Compound & Symmetry & Case & Functional & Remark & Result \\
\hline
Y4GaSi3 & Cm & - & DFT (PBEsol) & without LO-TO splitting & highest optical phonon frequency at Γ 337 cm^-1 \\
Ag3VTe4 & P-43m & under biaxial strain of +2% in the (110) plane & HSE06 hybrid DFT & - & mass density 5.249 g cm⁻³; mean distance to the closest neighbouring atom 2.639 Å; shortest Ag nearest-neighbour distance 2.750 Å; largest Ag–ligand distance in the first coordination shell 2.768 Å; strain perpendicular to the (110) plane -1.791 % \\
MgTiRhIn & F-43m & - & DFT (PBEsol) & doubtful & static dielectric constant 42.9 \\
Ti3Mn & Immm & under 3 GPa & r²SCAN+rVV10 & - & density of states within about 0.2 eV of the Fermi energy 0.718 states/eV per atom; Fermi-surface average of vF 3.115 10⁵ m/s \\
LiAlSe2 & P-3m1 & - & DFT (PBEsol) & - & directionally averaged long-wavelength refractive index 2.721; signed birefringence (nε − nω) -0.211 \\
Sc2HfInC & P4/mmm & - & DFT-LDA & - & formation energy -0.70 eV/atom \\
Hf3S2SeTe3 & R3 & under biaxial strain of -1% in the (0001) plane & rVV10 & without LO-TO splitting & highest optical phonon frequency at Γ 271 cm^-1 \\
NS2O & P-1 & under 2 GPa & HSE06+D3(BJ) & without LO-TO splitting & highest optical phonon frequency at Γ 1251 cm^-1 \\
ScNb4Cu & P4/mmm & on the lattice of ScZr4Cu & rVV10 & - & calculated Eg 0.00 eV \\
W2Nb & Cmcm & +1.2% biaxial strain in the (100) plane & PET-OMAD-S (machine-learned potential) & - & average volume per atom 16.5 Å^3/atom \\
FeCo4 & I4/m & - & SevenNet-0 (machine-learned potential) & without LO-TO splitting & highest optical phonon frequency at Γ 182 cm^-1 \\
Ti4AsInN2 & P-6m2 & fixed Ti4AuInN2 cell & HSE06 hybrid DFT & - & density of states within about 0.2 eV of the Fermi energy 0.451 states/eV per atom \\
NaLa2TaO6 & P2_1/c & [010], [100] shear strain component = +1.5% & r2SCAN meta-GGA & without LO-TO splitting & highest optical phonon frequency at Γ 738 cm^-1 \\
ordered Cs0.5Li0.5CuBr2 & I222 & uniaxial strain ε = +1% along [100] & PBEsol+D3(BJ) & - & calculated direct band gap 2.603 eV \\
Ba6Se3Te2S & C2/m & - & MS2 & doubtful: it includes the strain energy of another functional's geometry & mixing energy relative to Ba2SeTe and Ba2SeS in the P4/mmm structure 0.961 meV per atom \\
ordered LiBeP0.5Sb0.5 & P4mm & - & r2SCAN meta-GGA & - & formation energy -0.43 eV/atom \\
CoPt2Cu & C2/m & - & DFT (PBEsol) & - & density of states within about 0.4 eV of the Fermi energy 0.891 states/eV per atom; spin polarization ratio near the Fermi energy -53.04 %; max. atomic spin moment ms 1.891 Bohr magnetons \\
GaAl2N3 & P3m1 & - & PBEsol on HSE06 bands with spin–orbit coupling & - & basal-plane μp at room temperature 50.50 cm²/(V s); hole mobility along the c axis at room temperature 2.498 cm²/(V s); hole mobility along the stress direction at room temperature 2.498 cm²/(V s); average hole mobility perpendicular to the stress at room temperature 50.50 cm²/(V s) \\
Ti2IrSi2 & Immm & - & DFT (PBEsol) & - & average volume per atom 14.5 Å^3/atom \\
Ba2CuIrGe6 & Amm2 & - & r2SCAN meta-GGA & - & formation energy -0.46 eV/atom \\
Ca2Ag3In & Cm & - & HSE06 hybrid DFT & - & average volume per atom 24.7 Å^3/atom \\
Mg2RhAu4 & I4/mmm & - & vdW-DF2 & - & average volume per atom 20.5 Å^3/atom \\
Hf2CrN3 & Immm & under biaxial strain of -0.75% in the (001) plane & r2SCAN meta-GGA & - & lowest zone-center optical phonon frequency (negative if imaginary) 133.3 cm^-1 \\
CaGa2O4 & Fd-3m & - & r²SCAN+rVV10 & - & formation energy -2.42 eV/atom \\